Computed values

1. Pr2Ni3As2P2 [P-4m2]: r2SCAN (remark: 4f moments left out) total magnetic moment per atom 0.0 μ_B/atom
2. rhombohedral CaSr<sub>2</sub>TeO<sub>6</sub> [#148]: PBEsol total magnetic moment per atom 0.0 μ_B/atom
3. orthorhombic CuBS<sub>2</sub> [#33]: r2SCAN total magnetic moment per atom 0.0 μ_B/atom
4. monoclinic ReBi<sub>2</sub>TlO<sub>8</sub> [#12]: r2SCAN total magnetic moment per atom 0.0 μ_B/atom
5. tetragonal Pt<sub>5</sub>CrP [#123]: r2SCAN total magnetic moment per atom 0.5 μ_B/atom
6. cubic trisodium phosphate [#218]: r2SCAN total magnetic moment per atom 0.0 μ_B/atom
7. tetragonal Rh<sub>5</sub>Lu<sub>4</sub>Sr [#123]: PBE total magnetic moment per atom 0.0 μ_B/atom
8. trigonal ZrTlSe<sub>2</sub> [#164]: r²SCAN+rVV10 total magnetic moment per atom 0.0 μ_B/atom
9. CoAl3O6 [R-3]: r²SCAN+U total magnetic moment per atom 0.0 μ_B/atom
10. orthorhombic PtDyGe<sub>2</sub> [#71]: r2SCAN (remark: 4f moments left out) total magnetic moment per atom 0.0 μ_B/atom
11. Zn3TeO6 [R-3]: r2SCAN total magnetic moment per atom 0.0 μ_B/atom
12. NaTl2O2F3 [Pmmn]: PBE total magnetic moment per atom 0.0 μ_B/atom
13. TiPt2H [I-4m2]: r2SCAN (remark: the magnetic order is undecided) total magnetic moment per atom 0.2 μ_B/atom
14. hexagonal RhHo<sub>2</sub>Si<sub>3</sub> [#194]: r2SCAN (remark: 4f moments left out) total magnetic moment per atom 0.0 μ_B/atom
15. orthorhombic Cu<sub>2</sub>Li<sub>2</sub>SiS<sub>4</sub> [#62]: r²SCAN+rVV10 total magnetic moment per atom 0.0 μ_B/atom
16. rhombohedral TaYC<sub>2</sub> [#166]: r2SCAN total magnetic moment per atom 0.0 μ_B/atom